Simulation summary

Task: estimate the PET-MAD-S 1.6 (machine-learned potential) result for S substituting for Se in Cu2HgSnSe2Te2 in C2 (1 in 8).
Answer: substitution energy E_sub -0.08 eV

Q: What does SevenNet-l3i5 (machine-learned potential) give for the point defect P_O (next to 1 Ti) in K₂Ti₂O₅ in C2/m (1 in 20)?
A: The substitution energy E_sub is 5.12 eV.

Q: What does MACE-MPA-0+D3(BJ) (machine-learned potential) give for the point defect Fe_Al (next to 2 As and 2 P) in In₆Al₂P₅As₃ in P1 (1 in 4)?
A: The substitution energy E_sub is 1.68 eV.

Q: What does OFR2 give for the point defect Pt_Pd in BaPd₂Al₉ in P6/mmm (1 in 4) (remark: doubtful: it includes the strain energy of another functional's geometry)?
A: The substitution energy E_sub is -0.67 eV.